First-principles data

Task: estimate the PET-MAD-S 1.6 (machine-learned potential) result for MoWO6 (No. 143) ((2+2) SL).
Answer: volume 12.1 Å³ per atom

Q: What does r2SCAN+D3(BJ) give for 1T-VTe2 (P-3m1)?
A: The calculated band-gap energy is 0.00 eV.

Task: estimate the MS-B86bl result for NbCoSi (F-43m).
Answer: harmonic mean of the directional hole effective masses 0.564 m_e

Task: estimate the SevenNet-0 (machine-learned potential) result for Ti2CoRhCu2 (No. 38) ((1+1) SL) (remark: doubtful: it relaxed to a cell whose proportions differ from the given one's by over 8%).
Answer: volume 13.4 Å³ per atom

Task: estimate the DFT-PBEsol result for TiTaV2Ge2 (P4mm).
Answer: formation energy from the elements -0.53 eV/atom

Q: What does DSH give for HfTiFe3As2 (No. 160) ((1+1) SL)?
A: The calculated band-gap energy is 1.39 eV.

Q: What does DFT-PBEsol give for CsSrSb (No. 129)?
A: The m_e* is 0.21 m_e.

Q: What does DFT-HSE06 give for CuCNSe (No. 160)?
A: The calculated band-gap energy is 3.08 eV.

Task: estimate the MACE-MPA-0 (machine-learned potential) result for Nb4Co6SiGe (No. 164) ((1+1) SL).
Answer: G_Hill 93.77 GPa, VRH Young's modulus 247.1 GPa, maximum zone-centre vibrational frequency of the computational cell 408.4 1/cm, Poisson's ratio (Hill) 0.318, longitudinal sound speed in the polycrystalline material 6.310 km/s and isotropic aggregate V_S 3.261 km/s

Task: estimate the DFT-PBEsol result for RuC2 (Pmmn).
Answer: DOS near E_F (about ±0.4 eV) 0.497 states/eV per atom

Q: What does optB88-vdW give for MgMnW2O8 (P-1) (2 + 2 superlattice) (remark: not the ground state)?
A: The largest local spin magnetic moment μ_spin is 4.455 Bohr magnetons.

Q: What does mBEEF give for full-Heusler MnCo2Si?
A: The DOS near E_F (about ±0.4 eV) is 0.294 states/eV per atom, the DOS spin polarization near E_F is 94.46 % and the largest local spin magnetic moment μ_spin is 3.168 Bohr magnetons.
In the lab, MnCo2Si (Fm-3m) shows an ordered moment of 3.57 μB (Heusler, for Mn).